## aqueous cleavage of the Si-N bond of the silicon oxynitride cluster model Si(OSiH<sub>3</sub>)<sub>2</sub>(NH<sub>2</sub>)-NHSiH<sub>3</sub> by F⁻ with NH<sub>4</sub>⁺, explicit solvation by 3 extra waters, 1 molar etchant in preassociated form, associative channel
LC-ωPBE-D3(BJ)/SMD//B3LYP-D4 results
remark: this method missed its lab check
Gibbs energy of the third intermediate relative to the separated reactants (adduct, 25 °C): 27.3 kJ/mol
Gibbs energy of the fourth transition state relative to the separated reactants (H transfer, 25 °C): 30.6 kJ/mol
Gibbs energy of the fourth intermediate relative to the separated reactants (adduct, 25 °C): 21.7 kJ/mol
Gibbs energy of the fifth transition state relative to the separated reactants (H transfer, 25 °C): 22.9 kJ/mol
Gibbs energy of the fifth intermediate relative to the separated reactants (adduct, 25 °C): -5.5 kJ/mol
Gibbs energy of the sixth transition state relative to the separated reactants (Si-N breaks, 25 °C): 14.0 kJ/mol

## cleavage of the Si-H bond of SiH(GeH<sub>3</sub>)<sub>2</sub>-H (a cluster model of SiGe) by F⁻ with NH<sub>4</sub>⁺ in aqueous solution, explicit solvation by 3 extra waters, 1 molar etchant in preassociated form, associative channel
PBE0-D3(BJ)/SMD//B3LYP-D4 results
remark: this method missed its lab check
Gibbs energy of the reactant complex relative to the separated reactants (25 °C): 24.4 kJ/mol
Gibbs energy of the first transition state relative to the separated reactants (Si-F forms, 25 °C): 69.3 kJ/mol
Gibbs energy of the intermediate relative to the separated reactants (adduct, 25 °C): 53.4 kJ/mol
Gibbs energy of the second transition state relative to the separated reactants (Si-H breaks and H transfer, 25 °C): 93.4 kJ/mol
Gibbs energy of the product complex relative to the separated reactants (25 °C): 5.0 kJ/mol

## am-Ga<sub>2</sub>O<sub>3</sub>, Ga atom (bonded to 4 O; to 5 O without the defect; 2.24 Å from the defect) at an O vacancy (charge +2; the missing O was bonded to 3 Ga; nearest metals Ga at 2.0 Å, Ga at 2.2 Å, Ga at 2.6 Å, Ga at 3.1 Å and Ga at 3.4 Å)
LAK on r2SCAN geometries results
remark: such values missed their lab check; a learned potential made the glass
quadrupole coupling C_Q of ⁷¹Ga: 14.5 MHz

## bare r-SnO<sub>2</sub>(110) (rutile phase), C atom (in C9H17HfN2; bonded to 3 H and N; C-N 1.45 Å; one of 3 alike) of reacted HfCp(NMe2)3 (split into C9H17HfN2 (on O) and C2H6N (on Sn)), at a coverage of 0.78/nm²
r2SCAN ΔSCF on r2SCAN+rVV10 geometries results
remark: its lab check passed, but had no case like this; other products may be lower
core-level C 1s binding energy (from the vacuum level of the adsorbate-free surface, calibrated to one measured line): 291.65 eV

## baddeleyite (ZrO<sub>2</sub>), niobium-on-zirconium substitution, charge 0, spin 1/2, about C1 symmetry, nucleus: Zr with 7 O at 2.05 to 2.28 Å, 3.43 Å from the atom with the most spin
HSE06 results
remark: hardly checked against measurements for such a metal; the isotropic part lacks core polarization
axial ⁹¹Zr hyperfine coupling b (A∥ = a + 2b): -0.59 MHz

## interstitial oxygen near the interface between amorphous SiO<sub>2</sub> and the underlying amorphous InGaZnO<sub>4</sub>, depth 4.7 Å in a-InGaZnO<sub>4</sub> from interface 1, q = +2: 1 Ga, 1 In and 1 O neighbours, q = -2: 2 Ga and 2 In neighbours
HSE06 results
remark: one site in one model; the defect moves or rebonds away from this site; its depth differs with its charge; this method missed its lab check
effective correlation energy U (charge +1): -0.31 eV

## alpha-Al<sub>2</sub>O<sub>3</sub>, nitrogen-on-oxygen substitution adjacent to an oxygen vacancy, total spin moment of 1 μB in the +2 charge state and 0 μB in the +1 charge state, with a metastable structure in the +1 charge state
HISS results
remark: such values missed their lab check
vertical emission energy if radiative (electron capture at charge +2): 5.07 eV
vertical photoionization energy (electron release from charge +1): 8.42 eV
vertical emission energy if radiative (hole capture at charge +1): 1.02 eV
vertical photoionization energy (hole release from charge +2): 4.38 eV

## reaction MoH2Cp2* → MoHCp2* + H* on Mo(110) precovered with 6.8 O per nm², cell cross-section 1.75 nm^2
RPBE//rev-vdW-DF2 results
energy of the transition state relative to the gas-phase reactant: -1.30 eV

## gaseous Rh(CO)4, name: tetracarbonylrhodium
binary-encounter-Bethe (BEB) theory on G0W0 levels//ωB97X-D3(BJ) results
remark: not checked against measurements
total electron-impact ionization cross section at 8 eV: 0.0707 Å²
total electron-impact ionization cross section at 10 eV: 0.451 Å²
total electron-impact ionization cross section at 12 eV: 1.29 Å²
total electron-impact ionization cross section at 15 eV: 2.51 Å²
total electron-impact ionization cross section at 20 eV: 5.56 Å²
total electron-impact ionization cross section at 30 eV: 11.0 Å²

## HfO<sub>2</sub>:Ce (Pca2₁, Ce on 6.25% of cation sites), biaxially strained (+3%) (001) film, single Hf<sub>30</sub>Ce<sub>2</sub>O<sub>64</sub> SQS, coherent polarization reversal, O-crossing path through Pbcm (cation planes traversed)
r2SCAN results
remark: the same calculation in r2SCAN+rVV10 missed its lab check; real films switch at far lower fields
intrinsic coercive field from the path's steepest slope (forward): 17.3 MV/cm
intrinsic coercive field from the path's steepest slope (backward): 17.3 MV/cm

## a-HfO<sub>2</sub>-coated a-In<sub>3</sub>GaZn<sub>2</sub>O<sub>8</sub>, Hf atom (bonded to 7 O at 2.03 to 2.22 Å; 2.1 Å from the defect's centre; 6.1 Å into the amorphous HfO2 from the other interface) at an O vacancy (charge +2; 4.4 Å into the amorphous HfO2 from the interface) in a stack
PBEsol ΔSCF on HSE06 geometries results
remark: atoms' shifts narrowly missed their lab check; one small model of the interface; includes a wider rearrangement of the stack; atoms move off their sites; the defect has rebonded away from its first site; the frozen core made Hf's shifts 21% too large in test molecules
core-level Hf 4f binding-energy shift (relative to the same atom without the defect): 0.35 eV
initial-state part of the Hf 4f shift (relative to the same atom without the defect): 0.36 eV
final-state (screening) part of the Hf 4f shift (relative to the same atom without the defect): -0.01 eV

## InP, tin-on-indium substitution adjacent to a phosphorus vacancy, charge +2, atom: P with 3 In at 2.57 to 2.59 Å and 1 Sn at 2.61 Å, 2.6 Å from the defect
PBEsol ΔSCF on r2SCAN geometries results
remark: such values missed their lab check, which had only other elements; one k-point can split like atoms by about 0.3 eV
core-level P 2p binding-energy shift (relative to the perfect crystal): 0.46 eV